Simulation summary

r²SCAN + Boltzmann transport gives hexagonal Re2C in P6_3/mmc, No. 194 (remark: this method missed its lab check) a phonon-limited electrical resistivity along a at 673 K of 29.2 μΩ-cm, a phonon-limited electrical resistivity along c at 673 K of 12.1 μΩ-cm and a directionally averaged electron-phonon resistivity at 673 K of 19.8 μΩ-cm.
transition-state theory on rev-vdW-DF2//r²SCAN+rVV10 (no better than guessing on published processes) gives the initial uptake of HfCl4 after the inhibitor acetylacetone (enol) (100 Pa; a layer with a one-molecule gap in each cell wherever it stays) on clean W(110) surface versus an a-SiO2 surface with 4.1 OH groups per nm² (precursor supplied at 10 Pa) (remark: this method missed its lab check on sticking probabilities; first steps on ideal surfaces, not a film's selectivity; one patch of a glass that a learned potential made; the slab has a lower form; this approach missed its lab check on selectivity; uptake on W(110) may be too high) an orders of magnitude by which uptake on W(110) is faster than on SiO2 at 150 °C of 0.1, an orders of magnitude by which uptake on W(110) is faster than on SiO2 at 250 °C of 0.4 and an orders of magnitude by which uptake on W(110) is faster than on SiO2 at 350 °C of 1.0.
rev-vdW-DF2//r²SCAN+rVV10 gives initially bare TiN(111), ending in Ti, after replacing 3.2 N per nm² by 3 Cl each (surface unit cell of 0.93 nm²) (remark: its electronic state is in doubt; r2SCAN+rVV10's magnetism here may be an artefact) a φ of 4.30 eV and a work function change relative to the unmodified surface of -0.40 eV.
HSE06-D3//r²SCAN+rVV10 gives MeOH adsorbed on Si(100)-(2×1), with one NH2 and one H on each dimer, and every NH2 on the same side of the row (molecular adsorption, coverage 0.85 nm⁻²) (remark: not checked against measurements) an adsorption energy E_ads (negative = exothermic) of -0.59 eV.